DFT results

r2SCAN molecular dynamics predicts that a recoiling O atom in HfO2 (monoclinic baddeleyite structure, axes a < b < c, β = 99°, bonded to 3 Hf, 192-atom cell at 0 K, kicked along [0.28 -0.91 -1], 45° from pointing at a bonded neighbour, on a line that passes 0.3 Å from the O atom 2.5 Å ahead) has a max. PKA displacement (E_PKA = 11.9 eV) of 1.08 Å, a max. PKA displacement (E_PKA = 17.2 eV) of 1.39 Å, a max. PKA displacement (E_PKA = 20.6 eV) of 1.69 Å, a max. PKA displacement (E_PKA = 24.8 eV) of 2.21 Å, a max. PKA displacement (E_PKA = 29.7 eV) of 2.56 Å and a max. PKA displacement (E_PKA = 35.7 eV) of 2.71 Å.